[r2SCAN+rVV10 with HSE06 band edges] 1L-PtSeS/1L-PdSe2: electron barrier from PdSe2 into PtSeS = -0.726 eV